Computed values

crystal & case & functional & remark & result \\
\hline
Hf on W's site beside a vacancy of Se in free-standing monolayer 2H-WSe2 & - & r2SCAN+rVV10 & not checked against measurements & binding energy of the complex (positive means attraction) for neutral pair from neutral constituents 0.13 eV \\
(2×1)-reconstructed Ge(001) with one substitutional B opposite the first atom in the same dimer and H coverage outside the active site & reaction Cl* + H* → HCl(g) (recombinative desorption) at neighbouring atoms of two dimers in one row (Ge-Cl and Ge-H), no H on B, 2.56 nm² surface cell & rev-vdW-DF2//r2SCAN+rVV10 & r2SCAN+rVV10 missed its lab check on barriers; no saddle was found & activation barrier 1.77 eV \\
3C-CSi & Si-site Cr & r2SCAN with HSE06 band edges & such peaks were too low in GaN; this method missed its lab check on levels & free-to-bound emission peak (radiative electron capture, initial q = +1) 1.30 eV \\
alpha-quartz O2Si & complex formed by O-site N and an interstitial Cu atom, charge +2, spin 1, about C1 symmetry, nucleus: O with 2 Si at 1.66 to 1.67 Å and 1 Cu at 2.21 Å, 3.33 Å from the atom with the most spin & hybrid DFT (HSE06) & - & spin-up minus spin-down p occupation in the atom's PAW sphere 0.044 electrons \\